{"formula": "O vacancy with added N near the amorphous SiO2/amorphous InGaZnO4 interface", "case": "a-InGaZnO4 side of interface 1, d = 2.2 Å", "xc": "HSE06", "remark": "one site in one model", "net magnetic moment (spin only) in charge state +4 [Bohr magnetons]": 1, "shortest bond length of the N atom, to O, charge state +4 [angstrom]": 1.282, "IAO-based partial atomic charge on N at total charge +4 [e]": 0.15, "Hirshfeld spin moment of the N atom carrying the most spin, charge state +4 [Bohr magnetons]": 0.56}
{"formula": "Si dangling bond with two Si back bonds and one O back bond near the Si(001)/Al2O3 interface after Cl addition", "case": "0.6 Å deep in Si, interface 2, bottom Si(001)/Al2O3 interface", "xc": "HSE06", "remark": "one site in one model", "net magnetic moment (spin only) in charge state 0 [Bohr magnetons]": 0.00, "shortest bond length of the Cl atom, to Si, charge state 0 [angstrom]": 2.146, "IAO-based partial atomic charge on Cl at total charge 0 [e]": -0.19}
{"formula": "interstitial H near the interface of amorphous Al2O3 on amorphous In3GaZn2O8", "case": "2.8 Å into the amorphous In3GaZn2O8 from interface 1, bonded to 1 O at charge +1, bonded to 1 In + 1 Zn at charge -1", "xc": "HSE06", "remark": "one site in one model; its depth differs with its charge", "net magnetic moment (spin only) in charge state +1 [Bohr magnetons]": 0.00, "shortest bond length of the H atom, to O, charge state +1 [angstrom]": 0.968, "IAO-based partial atomic charge on H at total charge +1 [e]": 0.39}
{"formula": "Rh_W in free-standing monolayer 2H-WSe2", "xc": "HSE06", "remark": "such sites, shapes and spins missed their lab check", "overall spin moment when the charge is 0 [Bohr magnetons]": 1, "separation between the Rh atom and its closest neighbour, Se, for q = 0 [angstrom]": 2.38, "Bader (QTAIM) charge of the Rh atom, q = 0 [e]": 0.07, "overall spin moment when the charge is -1 [Bohr magnetons]": 0.0, "separation between the Rh atom and its closest neighbour, Se, for q = -1 [angstrom]": 2.40, "Bader (QTAIM) charge of the Rh atom, q = -1 [e]": 0.07}
{"formula": "an extra La atom in amorphous Si2N2O", "case": "charge +1, mean over cells' lowest sites", "xc": "r2SCAN", "remark": "a learned potential made the glass; the guest binds to a flaw of the glass in some cells", "net spin moment [Bohr magnetons]": 0}
{"formula": "N3≡Ga• dangling bond near the HfO2/GaN(0001) interface", "case": "in the GaN, 0.7 Å away from interface 1 with HfO2, gallium face (0001)", "xc": "HSE06", "remark": "one site in one model", "net magnetic moment (spin only) in charge state 0 [Bohr magnetons]": 1, "shortest bond length of the Ga atom, to N, charge state 0 [angstrom]": 1.989, "IAO-based partial atomic charge on Ga at total charge 0 [e]": 0.58, "Hirshfeld spin moment of the Ga atom carrying the most spin, charge state 0 [Bohr magnetons]": 0.53}
{"formula": "Si dangling bond back-bonded to two O atoms and one Si atom near the SiO2/Si0.75Ge0.25(110) interface (Si0.75Ge0.25 strained to Si)", "case": "a-SiO2 side of interface 1, d = 1.4 Å", "xc": "HSE06", "remark": "one site in one model", "net magnetic moment (spin only) in charge state 0 [Bohr magnetons]": 1, "shortest bond length of the Si atom, to O, charge state 0 [angstrom]": 1.623, "IAO-based partial atomic charge on Si at total charge 0 [e]": 1.03, "Hirshfeld spin moment of the Si atom carrying the most spin, charge state 0 [Bohr magnetons]": 0.56}
{"formula": "single H2O molecule on freestanding graphene with a pore formed by removing one six-carbon ring and substituting N for the 6 edge atoms", "case": "dissociated and chemisorbed", "xc": "rev-vdW-DF2 on r2SCAN+rVV10 geometries", "remark": "one such state, which may not be the lowest; the spin state depends on the k-mesh", "total magnetic moment [Bohr magnetons]": 0.00}
{"formula": "Ti_Se in free-standing monolayer 2H-MoSe2", "xc": "HSE06", "remark": "such sites, shapes and spins missed their lab check", "overall spin moment when the charge is -1 [Bohr magnetons]": 1, "separation between the Ti atom and its closest neighbour, Mo, for q = -1 [angstrom]": 2.67, "Bader (QTAIM) charge of the Ti atom, q = -1 [e]": 1.10}
{"formula": "H_i point defect near the interface of a-HfO2 on a-SiO2", "case": "0.8 Å inside a-SiO2 from interface 1, coordinated by 1 O (q = +1) or 1 Hf (q = -1)", "xc": "HSE06", "remark": "one site in one model", "net magnetic moment (spin only) in charge state +1 [Bohr magnetons]": 0.00, "shortest bond length of the H atom, to O, charge state +1 [angstrom]": 0.968, "IAO-based partial atomic charge on H at total charge +1 [e]": 0.42}
{"formula": "O vacancy near the interface of HfO2/SiO2 on Si(110)", "case": "SiO2 side of interface 1 between the upper Si(110) surface and amorphous SiO2, depth 2.5 Å, site coordinated to 2 Si", "xc": "HSE06", "remark": "one site in one model", "net magnetic moment (spin only) in charge state 0 [Bohr magnetons]": 0.00, "closest Si–Si distance across the vacancy at charge 0 [angstrom]": 2.31}
{"formula": "Ge on S's site in free-standing monolayer 1T-HfS2", "xc": "HSE06", "remark": "a carrier spreads over the cell; such sites, shapes and spins missed their lab check", "overall spin moment when the charge is +1 [Bohr magnetons]": 1, "separation between the Ge atom and its closest neighbour, S, for q = +1 [angstrom]": 2.47, "perpendicular height of the Ge atom above the sheet's outermost atomic plane for q = +1 [angstrom]": 0.82, "Bader (QTAIM) charge of the Ge atom, q = +1 [e]": 0.30}
{"formula": "H_i point defect near the interface of a-Al2O3 on a-InGaZnO4", "case": "1.7 Å inside a-InGaZnO4 from interface 2, coordinated by 1 O (q = +1) or 1 In (q = -1)", "xc": "HSE06", "remark": "one site in one model", "net magnetic moment (spin only) in charge state +1 [Bohr magnetons]": 0.00, "shortest bond length of the H atom, to O, charge state +1 [angstrom]": 0.966, "IAO-based partial atomic charge on H at total charge +1 [e]": 0.39}
{"formula": "2% biaxially compressed free-standing ML 2H-WS2 containing one S_W defect", "xc": "HSE06", "remark": "such sites, shapes and spins missed their lab check", "overall spin moment when the charge is +1 [Bohr magnetons]": 1, "overall spin moment when the charge is 0 [Bohr magnetons]": 0.0, "overall spin moment when the charge is -1 [Bohr magnetons]": 1, "overall spin moment when the charge is -2 [Bohr magnetons]": 0.0}
{"formula": "tellurium atom replacing sulfur in a free-standing GaS monolayer", "xc": "HSE06", "remark": "such sites, shapes and spins missed their lab check", "overall spin moment when the charge is +1 [Bohr magnetons]": 1, "separation between the Te atom and its closest neighbour, Ga, for q = +1 [angstrom]": 2.61, "Bader (QTAIM) charge of the Te atom, q = +1 [e]": -0.45, "overall spin moment when the charge is 0 [Bohr magnetons]": 0.0, "separation between the Te atom and its closest neighbour, Ga, for q = 0 [angstrom]": 2.62, "Bader (QTAIM) charge of the Te atom, q = 0 [e]": -0.48}
{"formula": "missing O atom near the interface of amorphous Al2O3 with amorphous InGa3Zn2O8", "case": "z = 0.3 Å into a-InGa3Zn2O8 (z = 0 at interface 1), bonding neighbors: 1 Al, 1 Ga, 1 Zn", "xc": "HSE06", "remark": "one site in one model", "net magnetic moment (spin only) in charge state +1 [Bohr magnetons]": 1, "d_min(Ga-Zn) across the vacancy, q = +1 [angstrom]": 2.73, "Hirshfeld spin moment of the Ga atom carrying the most spin, charge state +1 [Bohr magnetons]": 0.29}
{"formula": "lead atom replacing tin in a free-standing 1T-SnS2 monolayer", "xc": "HSE06", "remark": "such sites, shapes and spins missed their lab check", "overall spin moment when the charge is 0 [Bohr magnetons]": 0.0, "separation between the Pb atom and its closest neighbour, S, for q = 0 [angstrom]": 2.64, "Bader (QTAIM) charge of the Pb atom, q = 0 [e]": 1.38, "overall spin moment when the charge is -1 [Bohr magnetons]": 1, "separation between the Pb atom and its closest neighbour, S, for q = -1 [angstrom]": 2.75, "Bader (QTAIM) charge of the Pb atom, q = -1 [e]": 1.20}
{"formula": "V_S near the a-HfO2/1L-WS2 interface", "case": "in monolayer WS2, 1.5 Å from interface 1, coordinated by 3 W", "xc": "HSE06+D3(BJ)", "remark": "one site in one model", "net magnetic moment (spin only) in charge state -1 [Bohr magnetons]": 1, "closest W–W distance across the vacancy at charge -1 [angstrom]": 3.01, "Hirshfeld spin moment of the W atom carrying the most spin, charge state -1 [Bohr magnetons]": 0.43}
{"formula": "an O vacancy with added H and F near the interface of amorphous HfO2 on amorphous InGaZn4O7", "case": "0.6 Å into the amorphous InGaZn4O7 from interface 1", "xc": "HSE06", "remark": "one site in one model", "net magnetic moment (spin only) in charge state 0 [Bohr magnetons]": 0.00}
{"formula": "Ga vacancy near the interface of Al2O3 on GaN(0001)", "case": "6.1 Å inside GaN from its Ga-polar (0001) interface with Al2O3 (interface 1), bonded to 4 N", "xc": "HSE06", "remark": "one site in one model", "net magnetic moment (spin only) in charge state -2 [Bohr magnetons]": 1, "closest N–N distance across the vacancy at charge -2 [angstrom]": 3.46, "Hirshfeld spin moment of the N atom carrying the most spin, charge state -2 [Bohr magnetons]": 0.74}
{"formula": "undercoordinated O with one Hf neighbor near the interface of amorphous HfO2 on monolayer MoS2", "case": "a-HfO2 side of interface 1, d = 2.0 Å", "xc": "HSE06+D3(BJ)", "remark": "one site in one model", "net magnetic moment (spin only) in charge state +1 [Bohr magnetons]": 0.00, "nearest-neighbor distance of the O atom, to O, charge state +1 [angstrom]": 1.44, "IAO-based partial atomic charge on O at total charge +1 [e]": -0.43}
{"formula": "Si dangling bond (backed by three O) with added S near the interface of SiO2 on Si(001)", "case": "a-SiO2 side of interface 1, d = 3.1 Å", "xc": "HSE06", "remark": "one site in one model", "net magnetic moment (spin only) in charge state -1 [Bohr magnetons]": 0.00, "shortest bond length of the S atom, to Si, charge state -1 [angstrom]": 2.001, "IAO-based partial atomic charge on S at total charge -1 [e]": -0.72}
{"formula": "P_S point defect in 1L Janus WSSe (2H), free-standing", "xc": "HSE06", "remark": "such sites, shapes and spins missed their lab check", "overall spin moment when the charge is -1 [Bohr magnetons]": 0.0, "separation between the P atom and its closest neighbour, W, for q = -1 [angstrom]": 2.44, "Bader (QTAIM) charge of the P atom, q = -1 [e]": -0.57}
{"formula": "interstitial C near the interface of SiO2 on the polar faces of 4H-SiC", "case": "6.8 Å deep in the 4H-SiC from interface 1, Si face (0001) in contact with SiO2, bonds to 1 C + 2 Si in charge state +2, to 1 C + 3 Si in charge state -2", "xc": "HSE06", "remark": "one site in one model", "net magnetic moment (spin only) in charge state 0 [Bohr magnetons]": 2, "nearest-neighbor distance of the C atom, to C, charge state 0 [angstrom]": 1.371, "IAO-based partial atomic charge on C at total charge 0 [e]": -0.64, "Hirshfeld spin moment of the C atom carrying the most spin, charge state 0 [Bohr magnetons]": 0.57}